Formula	System	Theory	Remark	Surface-normal component of the infrared intensity per cell [km/mol]
α-cristobalite SiO2(101) with 4.9 single silanols per nm²	band of the umbrella of CH3 bonded to O (one mode per cell) at the reacting site after the step O-HfCl3* + MeOH → O-HfCl2(OMe)* + HCl (earlier: HfCl4 binds at O-H and loses Cl as HCl), 1.6 nm² cell	DFT-PBEsol	not checked against measurements; the product may have lower forms	0.9